First-principles data

Compound & Symmetry & System & Functional & Remark & Result \\
\hline
monoclinic Zn$_5$CdMg$_2$O$_8$ & #8 & under biaxial strain of -1% in the (001) plane & r²SCAN & - & directionally averaged hole effective mass (harmonic mean) 0.885 m₀; strain energy 1.338 meV/atom; mean in-plane stress (negative in compression) -1.669 GPa \\
orthorhombic tridymite (SiO2) & C2221 & - & PBE+U & doubtful & directionally averaged hole effective mass (harmonic mean) 2.215 m₀ \\
wolframite-type MgWO4 & P2/c & -1% biaxial strain in the (010) plane & mBJ & doubtful & directionally averaged hole effective mass (harmonic mean) 2.056 m₀ \\
α-AlF$_3$ & #167 & - & r²SCAN & doubtful: two programs disagree under PBEsol & directionally averaged hole effective mass (harmonic mean) 5.126 m₀ \\
monoclinic GeHfO$_4$ & #14 & - & revPBE & - & directionally averaged hole effective mass (harmonic mean) 1.911 m₀ \\
monoclinic Al$_3$Ga$_4$InN$_8$ & #8 & under uniaxial strain of +3% in the [001] direction, other dimensions fixed & GGA-PBE & doubtful & directionally averaged hole effective mass (harmonic mean) 0.612 m₀ \\
tetragonal HfPbO$_2$S & #123 & - & GGA-PBEsol & doubtful & directionally averaged hole effective mass (harmonic mean) 0.277 m₀ \\
tetragonal SnHfPb$_3$O$_7$ & #107 & - & GGA-PBEsol & - & directionally averaged hole effective mass (harmonic mean) 0.792 m₀ \\